DFT results

Task: estimate the r²SCANh result for tetragonal Cs2AgTlCl5F [I4mm, No. 107] (remark: doubtful: the cell and its end members may not have kept one structure).
Answer: ΔH_mix relative to Cs2AgTlF6 (Fm-3m) and Cs2AgTlCl6 (Fm-3m) 17.31 meV/atom